First-principles data

We ran rVV10 on As<sub>2</sub>OS<sub>2</sub> (P1, no. 1) and found that its lowest optical phonon at the zone centre (negative if imaginary) is 49.33 cm⁻¹.

When Co4PdNi3 (C2/m) is calculated with EAM (force field), the lowest optical phonon at the zone centre (negative if imaginary) is 78.42 cm⁻¹.

We ran DFT (PBEsol) on ordered PdIn<sub>0.5</sub>Ga<sub>0.5</sub> (P6<sub>3</sub>/mmc, no. 194) and found that its lowest optical phonon at the zone centre (negative if imaginary) is 70.04 cm⁻¹.

We ran r2SCAN+D3(BJ) on TaMnTe<sub>2</sub> (P2<sub>1</sub>/c, no. 14) and found that its lowest optical phonon at the zone centre (negative if imaginary) is 66.92 cm⁻¹.

We ran PET-OMat-S (machine-learned potential) on LaPd<sub>2</sub>SbP (P4/nmm, no. 129) and found that its lowest optical phonon at the zone centre (negative if imaginary) is 38.61 cm⁻¹.

When CoSn8 (P-62m) is calculated with DFT (PBEsol), the lowest optical phonon at the zone centre (negative if imaginary) is 41.95 cm⁻¹.

When Zr<sub>2</sub>TiNbN<sub>4</sub> (P4mm, no. 99) is calculated with MACE-MPA-0 (machine-learned potential), the lowest optical phonon at the zone centre (negative if imaginary) is 87.09 cm⁻¹.

When RbCrSe<sub>2</sub> (R-3m, no. 166) is calculated with DFT (PBEsol), the lowest optical phonon at the zone centre (negative if imaginary) is 75.53 cm⁻¹.

We ran DFT (PBEsol) on SrMgAu<sub>2</sub>Ge<sub>2</sub> (P-3m1, no. 164) and found that its lowest optical phonon at the zone centre (negative if imaginary) is 53.17 cm⁻¹.

We ran MACE-MPA-0 (machine-learned potential) on ScPd<sub>2</sub>Cu (I4/mmm, no. 139) and found that its lowest optical phonon at the zone centre (negative if imaginary) is 113.9 cm⁻¹.

We ran DFT (PBEsol) on barium metaniobate (BaNb<sub>2</sub>O<sub>6</sub>) (C2/m, no. 12) and found that its lowest optical phonon at the zone centre (negative if imaginary) is 84.36 cm⁻¹.

We ran DFT (PBEsol) on LaRu<sub>2</sub>Sb<sub>2</sub> (I4/mmm, no. 139) and found that its lowest optical phonon at the zone centre (negative if imaginary) is 86.30 cm⁻¹.

We ran DFT (PBEsol) on cesium tin fluoride (CsSnF<sub>3</sub>) (Pnma, no. 62) (remark: doubtful: this method may have relaxed the cell to another structure than the given one) and found that its lowest optical phonon at the zone centre (negative if imaginary) is 14.96 cm⁻¹.

We ran SevenNet-l3i5 (machine-learned potential) on CuGeNO (Pmc2<sub>1</sub>, no. 26) and found that its lowest optical phonon at the zone centre (negative if imaginary) is 80.80 cm⁻¹.

When Cd<sub>2</sub>Hg<sub>3</sub>S<sub>3</sub>Se<sub>2</sub> (Imm2, no. 44) is calculated with Stillinger-Weber (force field), the lowest optical phonon at the zone centre (negative if imaginary) is 43.69 cm⁻¹.

When In8TeS2Se5 (Pm) is calculated with MACE-MPA-0+D3(BJ) (machine-learned potential), the lowest optical phonon at the zone centre (negative if imaginary) is 35.44 cm⁻¹.

When Sc<sub>4</sub>AgCu<sub>2</sub>Ga (R-3m, no. 166) is calculated with PET-MAD-S 1.6 (machine-learned potential), the lowest optical phonon at the zone centre (negative if imaginary) is 71.88 cm⁻¹.

We ran PET-OMAD-S (machine-learned potential) on ordered InAs<sub>0.8</sub>Sb<sub>0.2</sub> (Imm2, no. 44) and found that its lowest optical phonon at the zone centre (negative if imaginary) is 38.90 cm⁻¹.

When PdZn<sub>8</sub> (I4/mmm, no. 139) is calculated with DFT (PBEsol), the lowest optical phonon at the zone centre (negative if imaginary) is 98.46 cm⁻¹.

We ran optPBE-vdW on MgTi2Mo (P4/mmm) and found that its lowest optical phonon at the zone centre (negative if imaginary) is 124.8 cm⁻¹.

We ran PET-OMat-S (machine-learned potential) on Mg<sub>2</sub>Cd<sub>2</sub>S<sub>3</sub>Se (Cm, no. 8) and found that its lowest optical phonon at the zone centre (negative if imaginary) is 41.21 cm⁻¹.

We ran DFT (PBEsol) on Ba<sub>2</sub>PtNi (R3m, no. 160) and found that its lowest optical phonon at the zone centre (negative if imaginary) is 55.49 cm⁻¹.

When InGa2P2Sb (Imm2) is calculated with DFT (PBEsol), the lowest optical phonon at the zone centre (negative if imaginary) is 42.29 cm⁻¹.

We ran PET-MAD-S 1.6 (machine-learned potential) on Sr2ZnNAs (P21/m) and found that its lowest optical phonon at the zone centre (negative if imaginary) is 67.65 cm⁻¹.

We ran PET-OMAD-S (machine-learned potential) on V<sub>4</sub>W<sub>3</sub> (I4/mmm, no. 139) and found that its lowest optical phonon at the zone centre (negative if imaginary) is 52.04 cm⁻¹.

When K<sub>2</sub>AgCoH<sub>6</sub> (P-3m1, no. 164) is calculated with PET-OMat-S (machine-learned potential), the lowest optical phonon at the zone centre (negative if imaginary) is 60.45 cm⁻¹.

We ran PET-OMat-S (machine-learned potential) on Ti<sub>5</sub>TaRu<sub>6</sub> (Immm, no. 71) and found that its lowest optical phonon at the zone centre (negative if imaginary) is 127.6 cm⁻¹.

We ran rVV10 on HMnCl<sub>3</sub> (P-1, no. 2) (remark: not the ground state) and found that its lowest optical phonon at the zone centre (negative if imaginary) is 52.08 cm⁻¹.

We ran PET-MAD-S 1.6 (machine-learned potential) on ordered ZnSe<sub>0.2</sub>Te<sub>0.8</sub> (Cm, no. 8) and found that its lowest optical phonon at the zone centre (negative if imaginary) is 53.38 cm⁻¹.

When Sr<sub>2</sub>RuCuO<sub>6</sub> (I4/m, no. 87) is calculated with DFT (PBEsol), the lowest optical phonon at the zone centre (negative if imaginary) is 113.4 cm⁻¹.

We ran DFT (PBEsol) on Ru<sub>2</sub>Rh<sub>3</sub>Pt<sub>4</sub> (C2/m, no. 12) and found that its lowest optical phonon at the zone centre (negative if imaginary) is 114.9 cm⁻¹.

We ran DFT (PBEsol) on Ca5PdAg4 (P4/mmm) and found that its lowest optical phonon at the zone centre (negative if imaginary) is 37.95 cm⁻¹.